We ran r2SCAN meta-GGA on a Zn atom (bonded to 4 O; 3.60 Å from the defect) at interstitial H (charge +1; as a hydroxyl; nearest metals Ga at 2.5 Å, Zn at 2.5 Å, Zn at 2.5 Å, Zn at 2.6 Å and Ga at 3.0 Å) in non-crystalline InGaZnO4 (remark: not checked against measurements; a learned potential made the glass; without the cell's charged background, about 0.2 eV higher per unit of positive charge; with the core hole its sign may differ) and found that its Zn 1s XPS binding energy shift (initial-state approximation) referenced to the mean of all Zn sites in the defect-free film is 0.08 eV and its defect-induced initial-state shift in the Zn 1s binding energy of the same atom is 0.03 eV.